| compound | space group | case | method | remark | result |
|---|---|---|---|---|---|
| alpha-Al2O3 | R-3c | aluminum–oxygen divacancy, in its lowest form at each charge | HSEsol | not checked against measurements | lowest principal elastic dipole moment at charge -1 and E_F = E_v (positive sign: defect expands the lattice) 1.8 eV; intermediate principal value of the elastic dipole tensor (positive = expansive) for charge state -1, Fermi level at the VBM 5.5 eV; highest elastic dipole principal value for the defect with charge -1, Fermi level at the top of the valence band (expansion positive) 13.5 eV |
| amorphous InGaZnO4 with a low mass density of 4.75 g cm⁻³ | - | In atom (bonded to 6 O; 2.83 Å from the defect) at interstitial H (charge +1; as a hydroxyl; nearest metals Zn at 2.5 Å, In at 2.6 Å, Zn at 2.6 Å, In at 2.8 Å and In at 3.0 Å) | r2SCAN | not checked against measurements; a learned potential made the glass; without the cell's charged background, about 0.2 eV higher per unit of positive charge; with the core hole its sign may differ | In 1s XPS binding energy shift (initial-state approximation) referenced to the mean of all In sites in the defect-free film 0.89 eV; In 1s BE shift (initial state only, same atom, defective minus pristine) 0.51 eV |
| HfO2 (Pca2₁) doped with C at 3.12% of the cation sublattice | - | stress-free, one quasi-random Hf31CO64 cell | LDA | - | one third of the trace of the static dielectric tensor at fixed strain 20.4; ε_11^S (static, a = long axis) 18.6; ε_22^S (static) 21.6; ε_cc(0) at fixed strain, c being the polar axis 20.9 |
| isolated neutral Cs–Cs diatomic system | - | lowest electronic state found, classical scattering by the repulsive part of the potential, by centre-of-mass energy | scalar-relativistic MP2 | not checked against measurements | σ_m at 100 eV 7.30 Å²; σ_m at 300 eV 4.28 Å² |
| reaction NH2* → NH* + H* on Ir(111) precovered with 5.8 NH per nm² | - | 1.03 nm² cell | rev-vdW-DF2 | this method missed its lab check on clean surfaces' barriers | E_TS − E_IS, with the adsorbed reactant as initial state 1.23 eV; reverse E_a relative to isolated adsorbed products 1.24 eV; change in transition-state energy from the clean surface, with both energies relative to the gas 0.86 eV |
| Al3Zr | I4/mmm | Al on Zr's site, D023 structure | PBEsol + dilute-defect thermodynamics | not checked against measurements | apparent defect formation energy at 300 °C, stoichiometric composition 1.88 eV; apparent defect formation energy at 300 °C, 0.2 at.% excess Al -0.01 eV; apparent defect formation energy at 300 °C, 0.2 at.% excess Zr 3.46 eV |
| vaporization of solid NbOCl3 according to 2 NbOCl3(s) → Nb2Cl6O2(g) | - | chain structure, space group P-421m, 4 formula units per primitive cell | r2SCAN+rVV10//rev-vdW-DF2 | the same calculation in rev-vdW-DF2 missed its lab check on differences between like compounds | electronic energy change on sublimation (no vibrational terms) 198.1 kJ mol⁻¹; ΔH_subl at T = 298 K 194.3 kJ mol⁻¹ |
| a vacancy of In in free-standing monolayer InSe | - | - | r2SCAN+rVV10 | one charge is never the lowest in HSE06 (negative U); such values missed their lab check | ε(+/0) − E_v 0.50 eV; E_c − ε(+/0) 1.57 eV; defect level ε(+1/0) with respect to the vacuum level -5.77 eV; ε(0/−) − E_v 0.67 eV; E_c − ε(0/−) 1.40 eV; defect level ε(0/-1) with respect to the vacuum level -5.60 eV |
| isolated Na⁰–Cd⁰ atom pair | - | lowest electronic state found, spin-unrestricted | scalar-relativistic LDA | unlike r2SCAN's | N↑ − N↓ at 1 Å separation 1 |
| reaction AlH(Cp)* → Al(Cp)* + H* on Al/Co-terminated CoAl(110) | - | - | rev-vdW-DF2 | this method missed its lab check | E_TS − E_IS, with the adsorbed reactant as initial state 0.01 eV |
| clean Ru(0001) | - | reaction Si(nPr)Cl3 → SiC3H7Cl* + Cl* + Cl* (in which further bonds part too; Si(nPr)Cl3 = trichloro(propyl)silane), 1.01 nm² cell, gas at 10 Pa | transition-state theory on optB88-vdW//r2SCAN+rVV10 | r2SCAN+rVV10 missed its lab check on sticking probabilities; other bonds change too | log10 of the site-normalized net reaction rate in s⁻¹ at 150 °C, with competing channels neglected 3.8; log10 of the site-normalized net reaction rate in s⁻¹ at 250 °C, with competing channels neglected 3.0; log10 of the site-normalized net reaction rate in s⁻¹ at 350 °C, with competing channels neglected 2.3; log10 of the site-normalized net reaction rate in s⁻¹ at 450 °C, with competing channels neglected 1.9 |
| SiMe3(OMe) adsorbed on Si0.5Ge0.5(100)-(2×1), with one H on each dimer atom | - | coverage 0.82 per nm², intact | rev-vdW-DF2//r2SCAN+rVV10 | not checked against measurements; one random arrangement of the alloy | binding energy to the surface (negative if bound) -0.36 eV |
| δ-Ni3Nb | - | r2SCAN structure, axes a < c < b | LAK + Boltzmann transport with a constant mean free path | not checked against measurements | orbital magnetoresistance with the field perpendicular to the current (three-axis average, field × mean free path = 100 T nm) 0.99 %; orbital magnetoresistance with the field perpendicular to the current (three-axis average, field × mean free path = 1000 T nm) 32 %; longitudinal orbital magnetoresistance Δρ/ρ at Bℓ = 100 T nm, averaged over three axes 0.42 %; longitudinal orbital magnetoresistance Δρ/ρ at Bℓ = 1000 T nm, averaged over three axes 11 % |
| the reaction Ti(CH3CH(CH3)O)4* + H* → Ti(CH3CH(CH3)O)3* + CH3CH(CH3)OH* on Al-terminated γ-TiAl(110) | - | - | r2SCAN+rVV10//rev-vdW-DF2 | the same calculation in rev-vdW-DF2 missed its lab check; the slab's lower magnetic state isn't used | activation energy relative to the separately adsorbed reactants 2.29 eV |
| wurtzite Al0.75Sc0.25N with Si on 6.25% of the cation sites and compensating vacancies on 2.08% of the cation sites | - | (0001) film at +1% biaxial strain, one quasi-random Al32Sc12Si3N48 cell | r2SCAN | the same calculation in r2SCAN+rVV10 missed its lab check | in-plane optical dielectric constant (perpendicular to c) 4.80; high-frequency relative permittivity ε_∞ along c 5.01 |
| Ga(NH2)2⁺ + NH2 + 2e⁻ channel in electron ionization of gas-phase Ga(NH2)3 | - | - | B2GP-PLYP-D3(BJ)//ωB97X-D3(BJ) | not checked against measurements | minimum energy thermochemically required for the reaction at 0 K 10.40 eV |
| Si(100)-(2×1), with one NH2 and one H on each dimer, and every NH2 on the same side of the row | - | reaction N-H* + SiMe3(NMe2) → N-SiMe3* + HNMe2 (SiMe3(NMe2) = (dimethylamino)trimethylsilane), 1.18 nm² cell, gas at 10 Pa | transition-state theory on ωB97M-V//r2SCAN+rVV10 | r2SCAN+rVV10 missed its lab check on sticking probabilities | log10 of the site-normalized net reaction rate in s⁻¹ at 150 °C, with competing channels neglected -12.1; log10 of the site-normalized net reaction rate in s⁻¹ at 250 °C, with competing channels neglected -10.3; log10 of the site-normalized net reaction rate in s⁻¹ at 350 °C, with competing channels neglected -9.0; log10 of the site-normalized net reaction rate in s⁻¹ at 450 °C, with competing channels neglected -8.1 |
| splitting of the Si(OH)F-Si bond by F⁻ at a (100)-type edge atom of a water-solvated ten-atom silicon cage with dangling bonds saturated by hydrogen | - | 3 further explicit waters, etchant at 1 mol/L, associative path | r2SCAN-D4/SMD//B3LYP-D4 | this method missed its lab check; no saddle was found, so a constrained structure stands in for it | ΔG(TS2, Si–Si cleavage) vs. separated reactants at 25 °C 19.6 kJ mol⁻¹ |
| gas-phase reaction Ta(NtBu)(NEt2)3 + H2 → Ta(NtBu)H(NEt2)2 + HNEt2 | - | - | ωB97M-V//PBE0-D3(BJ) | not checked against measurements | ΔH‡ (298 K), one step, relative to separated reactants 110.8 kJ mol⁻¹; ΔG^‡ at 298 K, 1 bar for one step, referenced to isolated reactants 149 kJ mol⁻¹; ΔG^‡ at 500 K, 1 bar for one step, referenced to isolated reactants 175 kJ mol⁻¹; ΔG^‡ at 700 K, 1 bar for one step, referenced to isolated reactants 203 kJ mol⁻¹ |
| gas-phase reaction FeCpH(CO)2 → FeCpH(CO) + CO | - | - | a collision-limit estimate on r2SCAN-D4//PBE0-D3(BJ) | not checked against measurements | upper-bound log10 k(p→∞) at 200 °C, with k in s⁻¹ -5.2; upper-bound log10 k(p→∞) at 300 °C, with k in s⁻¹ -0.9; upper-bound log10 k(p→∞) at 400 °C, with k in s⁻¹ 2.1 |
| tetragonal (P42/nmc) HfO2 with Si on 6.25% of the cation sites | - | clamped to the polar phase's (111) plane at -3% biaxial strain, in its own lowest orientation, one quasi-random Hf30Si2O64 cell | r2SCAN+rVV10 | this method missed its lab check; the monoclinic phase is strongly distorted; the tetragonal cell is distorted, and is tetragonal only on average | energy with respect to the monoclinic-phase film -41.1 meV per formula unit |
| gas-phase dissociative ionization e⁻ + TiF3(NMe2) → TiF3⁺ + NMe2 + 2 e⁻ | - | - | B2GP-PLYP-D3(BJ)//ωB97X-D3(BJ) | not checked against measurements | minimum energy thermochemically required for the reaction at 0 K 12.66 eV |
| reactant-complex minimum on the gas-phase potential energy surface for WCl5 + cyclo[OSiH2OSiH2OSiH2] → W(OSiH2OSiH2OSiH2Cl)Cl4 | - | doublet; second reactant: a molecular model of a siloxane ring of three Si; surface modeled: silica | ωB97M-V//ωB97X-D3(BJ) | not checked against measurements; strong spin-orbit coupling is left out | enthalpy change from the free reactants at 298 K -51.9 kJ mol⁻¹ |
| w-AlN:B with B at 16.7% of cation sites | - | stress-free, one quasi-random Al40B8N48 cell, single domain | LDA | the same calculation in r2SCAN+rVV10 missed its lab check | piezoelectric modulus d33 4.9 pm/V; piezoelectric modulus d31 -2.0 pm/V; piezoelectric modulus d15 -1.9 pm/V; thin-film piezoelectric coefficient d33,f along c, substrate-clamped 3.64 pm/V |